Computed values

| compound | space group | system | method | remark | result |
|---|---|---|---|---|---|
| AuCuSn2 | P-3m1 | - | DFT (PBE) | - | density of states within about 0.2 eV of the Fermi level 0.341 states/eV per atom; mean Fermi velocity 11.06 10⁵ m/s |
| Ba | Im-3m | at a pressure of 6 GPa | DFT-LDA | - | density of states within about 0.2 eV of the Fermi level 1.029 states/eV per atom |
| PtAg2 | P-3m1 | lattice parameters set to PtCu2 values | DFT-LDA | - | density of states within about 0.2 eV of the Fermi level 0.285 states/eV per atom; mean Fermi velocity 10.65 10⁵ m/s |
| YB6 | Pm-3m | (001) plane strained biaxially by +1.5% | LAK | - | density of states within about 0.2 eV of the Fermi level 0.121 states/eV per atom |
| TaRe | P4/nmm | - | DFT (PBEsol) | - | density of states within about 0.2 eV of the Fermi level 0.647 states/eV per atom; mean Fermi velocity 3.907 10⁵ m/s; Drude plasma energy (mean over directions) 5.114 eV; Drude plasma energy (in the basal plane) 5.452 eV; Drude plasma energy (along c) 4.362 eV; resistivity times mean free path, ρλ (mean over directions) 10.32 10⁻¹⁶ Ω m² |
| Ti2CGe MAX phase | - | uniaxially strained by +1.5% along [0001], zero transverse strain | r2SCAN meta-GGA | - | density of states within about 0.2 eV of the Fermi level 0.397 states/eV per atom; energy relative to the unstrained cell 2.883 meV/atom; uniaxial stress, positive in tension 4.518 GPa |
| TiWCuNi | F-43m | on the lattice of TiWMoNi | DFT (PBEsol) | - | density of states within about 0.2 eV of the Fermi level 1.378 states/eV per atom; mean Fermi velocity 1.991 10⁵ m/s; spin polarisation near the Fermi level -7.22 %; largest spin moment on one atom 0.228 μB |
| Zr2VCN2 | P-3m1 | - | LAK | doubtful | density of states within about 0.2 eV of the Fermi level 0.434 states/eV per atom |
| ZrC | Fm-3m | lattice parameters set to TaC values | DFT (PBE) | - | density of states within about 0.2 eV of the Fermi level 0.133 states/eV per atom |
| Al2PSb | R-3m | - | DFT (PBEsol) | - | density of states within about 0.2 eV of the Fermi level 0.365 states/eV per atom; mean Fermi velocity 8.783 10⁵ m/s; Drude plasma energy (mean over directions) 6.657 eV; Drude plasma energy (in the basal plane) 6.948 eV; Drude plasma energy (along c) 6.033 eV; resistivity times mean free path, ρλ (mean over directions) 10.99 10⁻¹⁶ Ω m² |
| AlB2-type YB2 | P6/mmm | - | DFT (PBE) | - | density of states within about 0.2 eV of the Fermi level 0.320 states/eV per atom; mean Fermi velocity 6.128 10⁵ m/s; Drude plasma energy (mean over directions) 5.172 eV; Drude plasma energy (in the basal plane) 5.370 eV; Drude plasma energy (along c) 4.752 eV; resistivity times mean free path, ρλ (mean over directions) 11.63 10⁻¹⁶ Ω m² |
| hcp Zn | - | - | rSCAN | - | density of states within about 0.2 eV of the Fermi level 0.182 states/eV per atom |